{"compound": "monoclinic HfO2", "system": "Zr_{Hf}-S_{O} associate, charge -1, spin 1/2, on the O site with 3 Hf at a mean 2.08 Å, about C1 symmetry, nucleus: Hf with 7 O at 2.05 to 2.25 Å, 3.49 Å from the atom with the most spin", "method": "DD-PBE0 on HSE06 geometries", "remark": "hardly checked against measurements for such a metal; the isotropic part lacks core polarization", "isotropic ¹⁷⁷Hf hyperfine coupling a [MHz]": 7.12, "axial ¹⁷⁷Hf hyperfine coupling b (A∥ = a + 2b) [MHz]": -0.29}